| formula | space group | method | result |
|---|---|---|---|
| LiTl4Br3I2 | C2/m | DD-RSH-CAM+SOC | calculated minimum direct band gap 3.611 eV |
| SrPt2Zn3 | P6/mmm | r2SCAN+SOC | atomic volume 18.3 Å³ per atom |